Simulation summary

When SnNb (Cmcm) is calculated with r²SCAN+D3(BJ), the density of states within about 0.4 eV of the Fermi level is 0.512 states/eV per atom.
We ran HSE06 on the (010) surface of FeIr5 (Cm) (8.1 Å film) and found that its density of states within about 0.2 eV of the Fermi level is 0.620 states/eV per atom, its spin polarisation near the Fermi level is 2.82 % and its largest spin moment on one atom is 3.672 μB.
When the Pt2CoFe (100) surface (I4/mmm) (7.5 Å slab) is calculated with PBEsol, the mean distance to the nearest neighbour is 2.555 Å, the distance between the film's outermost nuclei is 5.601 Å and the shortest distance between two atoms is 2.506 Å.
When Zn incorporated on the Au sublattice in AuNaGe (Imm2) (1 out of 8) is calculated with vdW-DF2 (remark: doubtful: it includes the strain energy of another functional's geometry), the substitution energy is 0.31 eV.
We ran r²SCAN+D3(BJ) on Ta substituting for Ti in L12 TiPd3 (Pm-3m) (1 in 8) and found that its substitution energy is 1.22 eV.
When a (100) slab of AlSc2N3 (~11 Å thick ({211} of the parent cubic lattice)) is calculated with EV93, the work function is 3.30 eV.
We ran PBEsol on neutral S on the Hg site in ordered Mg0.75Hg0.25S (Cmmm) (32-atom supercell, elemental reference states) and found that its defect formation energy is 1.62 eV.
When a neutral Ti-on-Cr antisite in TiCrN (P4/nmm) (24-atom cell, from the pure elements) is calculated with r²SCAN-L (remark: doubtful: it includes the strain energy of another functional's geometry), the defect formation energy is -0.03 eV.
When the Mg3Ba (0001) surface (P6_3/mmc) (8.1 Å slab) is calculated with SCAN+rVV10, the work function is 2.69 eV.
We ran HSE06 on Ga6CoBa (P4/mmm) and found that its elastic constant C33 is 123.0 GPa, its elastic constant C44 is 38.20 GPa and its Poisson's ratio (Hill average) is 0.260.
When InAlCl6 (C2) is calculated with HSE06+D3, the mean spacing of the layers is 6.062 Å.
We ran OFR2 on a neutral Hf vacancy (next to 3 C and 3 N) in HfZrCN (P3m1) (32-atom cell) and found that its density of states within about 0.4 eV of the Fermi level is 0.318 states/eV per atom.
When a neutral P vacancy (next to 2 Al and 2 Ga) in Al2Ga4N3P3 (P2) (24-atom supercell, elemental reference states) is calculated with r2SCAN, the defect formation energy is 1.65 eV.
When Li incorporated on the Cd sublattice (site 4 of 4) in Hg2Cd4S3Se3 (Pmm2) (1 out of 8) is calculated with r2SCAN, the lattice constant a is 4.228 Å, the lattice constant b is 4.249 Å, the lattice constant c is 17.88 Å, the mean distance from the doped site to its 4 nearest neighbours is 2.450 Å and the change in volume per atom is -1.921 %.
When Co2PtNi3Al6 (P2/m) is calculated with HSE06 (remark: doubtful: it includes the strain energy of another functional's geometry), the energy of formation is -0.76 eV per atom.
When NiFePd2Co6 (Amm2) is calculated with PBEsol, the mean distance from Fe to its 10 nearest neighbours is 2.516 Å.
We ran LDA on Ge incorporated on the Si sublattice in AlCo2Si2 (P-3m1) (1 out of 18) and found that its density of states within about 0.4 eV of the Fermi level is 0.334 states/eV per atom.
We ran r2SCAN on W4Zn3MgN8 (C2/m) and found that its mean distance from Mg to its 6 nearest neighbours is 2.164 Å and its mean distance from Zn to its 6 nearest neighbours is 2.179 Å.
When a substitutional Se dopant in 3R graphite (C) (1 out of 50) is calculated with r2SCAN (remark: doubtful: it includes the strain energy of another functional's geometry), the substitution energy is 5.48 eV.
When Ru incorporated on the Ta sublattice in γ′-Co3Ta (1 out of 8) is calculated with HSE06, the substitution energy is 3.87 eV.
When AgCo3Nb2 (Ama2) is calculated with r2SCAN, the density of states within about 0.4 eV of the Fermi level is 1.160 states/eV per atom.
When Ni7Rh (Fm-3m) is calculated with PBEsol, the lattice constant a is 7.036 Å.
When Re incorporated on the Al sublattice in A15 AlV3 (1 out of 8) is calculated with HSE06, the density of states within about 0.4 eV of the Fermi level is 0.998 states/eV per atom.
When the SnAuBa (100) surface (Imm2) (9.9 Å slab) is calculated with r²SCAN+SOC (remark: doubtful: it includes the strain energy of another functional's geometry), the surface energy is 0.71 J/m².